{"formula": "Ag(O2)F", "sg": "Cmcm, #63", "xc": "r²SCAN+rVV10", "electron occupation of the 4d subshell per silver atom": 9.8, "centre of gravity of the occupied Ag 4d states with respect to the top of the valence band [eV]": -1.57, "electron occupation of the 2p subshell per oxygen atom": 3.8, "centre of gravity of the occupied O 2p states with respect to the top of the valence band [eV]": -6.33, "electron occupation of the 2p subshell per fluorine atom": 5.7, "centre of gravity of the occupied F 2p states with respect to the top of the valence band [eV]": -3.58}
{"formula": "AlCr3VTe8", "sg": "R3m, #160", "xc": "r²SCAN+rVV10", "electron occupation of the 3p subshell per aluminum atom": 1.8, "electron occupation of the 3d subshell per chromium atom": 4.9, "DOS-weighted average of E − EF over occupied Cr 3d states [eV]": -2.33, "electron occupation of the 3d subshell per vanadium atom": 3.8, "DOS-weighted average of E − EF over occupied V 3d states [eV]": -1.65, "electron occupation of the 5s subshell per tellurium atom": 1.8}
{"formula": "La6P5Se", "sg": "C2/m, #12", "xc": "r²SCAN+rVV10", "electron occupation of the 5d subshell per lanthanum atom": 1.9, "electron occupation of the 4f subshell per lanthanum atom": 0.2, "DOS-weighted average of E − EF over occupied La 4f states [eV]": -2.03, "electron occupation of the 3p subshell per phosphorus atom": 3.9, "DOS-weighted average of E − EF over occupied P 3p states [eV]": -2.24, "electron occupation of the 4p subshell per selenium atom": 4.5}
{"formula": "Tl2PaSn2S6", "sg": "C2/m, #12", "xc": "r²SCAN+rVV10", "electron occupation of the 6s subshell per thallium atom": 1.9, "DOS-weighted average of E − EF over occupied Tl 6s states [eV]": -4.66, "electron occupation of the 6p subshell per thallium atom": 0.9, "electron occupation of the 6d subshell per protactinium atom": 2.8, "electron occupation of the 5f subshell per protactinium atom": 1.6, "DOS-weighted average of E − EF over occupied Pa 5f states [eV]": -1.92}
{"formula": "Ge5As2Te8", "sg": "P-3m1, #164", "xc": "r²SCAN+rVV10", "electron occupation of the 4p subshell per arsenic atom": 3.0, "DOS-weighted average of E − EF over occupied As 4p states [eV]": -4.52, "electron occupation of the 5s subshell per tellurium atom": 1.8, "DOS-weighted average of E − EF over occupied Te 5s states [eV]": -11.64, "electron occupation of the 5p subshell per tellurium atom": 4.1, "DOS-weighted average of E − EF over occupied Te 5p states [eV]": -3.28}
{"formula": "MgPuS2", "sg": "P-3m1, #164", "xc": "r2SCAN", "electron occupation of the 6d subshell per plutonium atom": 2.2, "electron occupation of the 5f subshell per plutonium atom": 5.5, "DOS-weighted average of E − EF over occupied Pu 5f states [eV]": -1.25, "electron occupation of the 3p subshell per sulfur atom": 4.8, "DOS-weighted average of E − EF over occupied S 3p states [eV]": -4.53}
{"formula": "La6Ag3N", "sg": "P2_1/c, #14", "xc": "r2SCAN", "electron occupation of the 5d subshell per lanthanum atom": 2.1, "DOS-weighted average of E − EF over occupied La 5d states [eV]": -1.44, "electron occupation of the 4f subshell per lanthanum atom": 0.1, "DOS-weighted average of E − EF over occupied La 4f states [eV]": -1.67, "electron occupation of the 4d subshell per silver atom": 9.7, "DOS-weighted average of E − EF over occupied Ag 4d states [eV]": -5.26}
{"formula": "Rb4K3LiBr8", "sg": "R-3m, #166", "xc": "r²SCAN+rVV10", "electron occupation of the 4p subshell per rubidium atom": 6.0, "centre of gravity of the occupied Rb 4p states with respect to the top of the valence band [eV]": -8.82, "electron occupation of the 3p subshell per potassium atom": 6.0, "centre of gravity of the occupied K 3p states with respect to the top of the valence band [eV]": -11.35, "electron occupation of the 4p subshell per bromine atom": 5.8, "centre of gravity of the occupied Br 4p states with respect to the top of the valence band [eV]": -0.51}
{"formula": "Zr4NbN4", "sg": "I4/m", "xc": "r2SCAN", "electron occupation of the 4d subshell per zirconium atom": 2.6, "DOS-weighted average of E − EF over occupied Zr 4d states [eV]": -3.55, "electron occupation of the 4d subshell per niobium atom": 3.8, "DOS-weighted average of E − EF over occupied Nb 4d states [eV]": -2.45, "electron occupation of the 2p subshell per nitrogen atom": 4.1, "DOS-weighted average of E − EF over occupied N 2p states [eV]": -5.24}
{"formula": "Na4LaCe3S8", "sg": "R-3m, #166", "xc": "r2SCAN", "electron occupation of the 3p subshell per sulfur atom": 4.8, "centre of gravity of the occupied S 3p states with respect to the top of the valence band [eV]": -3.09}
{"formula": "KIn(SeO4)2", "sg": "R-3, #148", "xc": "r2SCAN", "electron occupation of the 4p subshell per selenium atom": 1.4, "centre of gravity of the occupied Se 4p states with respect to the top of the valence band [eV]": -5.07, "electron occupation of the 2p subshell per oxygen atom": 4.9, "centre of gravity of the occupied O 2p states with respect to the top of the valence band [eV]": -1.98}
{"formula": "C32H24N2O8Rh2", "sg": "C2/m, #12", "xc": "r²SCAN+rVV10", "electron occupation of the 2p subshell per nitrogen atom": 3.2, "centre of gravity of the occupied N 2p states with respect to the top of the valence band [eV]": -5.63, "electron occupation of the 1s subshell per hydrogen atom": 0.7, "centre of gravity of the occupied H 1s states with respect to the top of the valence band [eV]": -6.68, "electron occupation of the 4d subshell per rhodium atom": 7.6, "centre of gravity of the occupied Rh 4d states with respect to the top of the valence band [eV]": -1.79}
{"formula": "PuTiF7", "sg": "P21", "xc": "r²SCAN+U", "electron occupation of the 2p subshell per fluorine atom": 5.5, "centre of gravity of the occupied F 2p states with respect to the top of the valence band [eV]": -5.54}
{"formula": "CoC2O4·4H2O", "sg": "P-1, #2", "xc": "r²SCAN+U+rVV10", "electron occupation of the 3d subshell per cobalt atom": 7.2, "centre of gravity of the occupied Co 3d states with respect to the top of the valence band [eV]": -1.88, "electron occupation of the 1s subshell per hydrogen atom": 0.4, "centre of gravity of the occupied H 1s states with respect to the top of the valence band [eV]": -7.45, "electron occupation of the 2p subshell per carbon atom": 1.9, "centre of gravity of the occupied C 2p states with respect to the top of the valence band [eV]": -6.94}
{"formula": "MgMoRu2", "sg": "Fm-3m", "xc": "r2SCAN", "electron occupation of the 4d subshell per molybdenum atom": 5.1, "DOS-weighted average of E − EF over occupied Mo 4d states [eV]": -3.46, "electron occupation of the 4d subshell per ruthenium atom": 7.5, "DOS-weighted average of E − EF over occupied Ru 4d states [eV]": -2.80}
{"formula": "PuH2I3", "sg": "P-1", "xc": "r²SCAN+rVV10", "electron occupation of the 6d subshell per plutonium atom": 2.0, "electron occupation of the 5f subshell per plutonium atom": 5.3, "centre of gravity of the occupied Pu 5f states with respect to the top of the valence band [eV]": -0.64, "electron occupation of the 1s subshell per hydrogen atom": 1.0, "centre of gravity of the occupied H 1s states with respect to the top of the valence band [eV]": -5.12, "electron occupation of the 5p subshell per iodine atom": 5.2}
{"formula": "AgBiOS", "sg": "Pcca, #54", "xc": "r2SCAN", "electron occupation of the 4d subshell per silver atom": 9.8, "centre of gravity of the occupied Ag 4d states with respect to the top of the valence band [eV]": -3.69, "electron occupation of the 6s subshell per bismuth atom": 1.8, "centre of gravity of the occupied Bi 6s states with respect to the top of the valence band [eV]": -9.31, "electron occupation of the 6p subshell per bismuth atom": 1.4, "centre of gravity of the occupied Bi 6p states with respect to the top of the valence band [eV]": -4.17}
{"formula": "Ti4TaFe5", "sg": "P4/mmm, #123", "xc": "r2SCAN", "electron occupation of the 3d subshell per titanium atom": 2.9, "DOS-weighted average of E − EF over occupied Ti 3d states [eV]": -2.32, "electron occupation of the 5d subshell per tantalum atom": 4.1, "DOS-weighted average of E − EF over occupied Ta 5d states [eV]": -2.98, "electron occupation of the 3d subshell per iron atom": 7.0, "DOS-weighted average of E − EF over occupied Fe 3d states [eV]": -2.01}
{"formula": "Sc3MgNi4", "sg": "R-3m, #166", "xc": "r2SCAN", "electron occupation of the 3d subshell per scandium atom": 2.0, "DOS-weighted average of E − EF over occupied Sc 3d states [eV]": -2.16, "electron occupation of the 3d subshell per nickel atom": 8.9, "DOS-weighted average of E − EF over occupied Ni 3d states [eV]": -1.98}
{"formula": "La2Rh4Zn3", "sg": "Cmce, #64", "xc": "r2SCAN", "electron occupation of the 3d subshell per zinc atom": 10, "DOS-weighted average of E − EF over occupied Zn 3d states [eV]": -7.01}
{"formula": "K2SmBiSe4", "sg": "P2/m, #10", "xc": "r²SCAN+rVV10", "electron occupation of the 4p subshell per selenium atom": 4.9, "centre of gravity of the occupied Se 4p states with respect to the top of the valence band [eV]": -1.42}
{"formula": "Ba3MnS5", "sg": "I4/mcm", "xc": "r²SCAN+rVV10", "electron occupation of the 5p subshell per barium atom": 6.0, "centre of gravity of the occupied Ba 5p states with respect to the top of the valence band [eV]": -12.38, "electron occupation of the 3d subshell per manganese atom": 5.4, "centre of gravity of the occupied Mn 3d states with respect to the top of the valence band [eV]": -3.23, "electron occupation of the 3p subshell per sulfur atom": 5.1, "centre of gravity of the occupied S 3p states with respect to the top of the valence band [eV]": -2.21}
{"formula": "Ti3V2Ga3", "sg": "P6_3/mcm, #193", "xc": "r2SCAN", "electron occupation of the 4p subshell per gallium atom": 2.6, "DOS-weighted average of E − EF over occupied Ga 4p states [eV]": -2.34}
{"formula": "Y2Pd4GaGe3", "sg": "P-4m2, #115", "xc": "r2SCAN", "electron occupation of the 4p subshell per gallium atom": 2.2, "DOS-weighted average of E − EF over occupied Ga 4p states [eV]": -3.38, "electron occupation of the 4s subshell per germanium atom": 1.4, "DOS-weighted average of E − EF over occupied Ge 4s states [eV]": -9.22, "electron occupation of the 4p subshell per germanium atom": 2.9, "DOS-weighted average of E − EF over occupied Ge 4p states [eV]": -3.42}